First-principles data

When a neutral C atom on P's site in InP(110) surface without adsorbates (surface cell area 1.47 nm²) is calculated with r2SCAN+rVV10, the ⟨d(C–host)⟩ for the bonds of C in the top atomic layer is 2.18 Å, the ⟨d(C–host)⟩ for C in atomic layer 2 is 2.21 Å, the mean C–host bond distance with C in the 3rd atomic layer is 2.22 Å, the mean length of the C atom's bonds to the host in the fourth atomic layer is 2.21 Å and the mean bond length ⟨d(C–host)⟩ for C at a site in the 6th atomic layer is 2.21 Å.
When a neutral C atom on As's site in bare GaAs (110) slab subjected to +3.0% in-plane strain (surface cell area 1.44 nm²) is calculated with r2SCAN+rVV10, the ⟨d(C–host)⟩ for the bonds of C in the top atomic layer is 2.00 Å, the ⟨d(C–host)⟩ for C in atomic layer 2 is 2.05 Å, the mean C–host bond distance with C in the 3rd atomic layer is 2.06 Å, the mean length of the C atom's bonds to the host in the fourth atomic layer is 2.06 Å and the mean bond length ⟨d(C–host)⟩ for C at a site in the 6th atomic layer is 2.06 Å.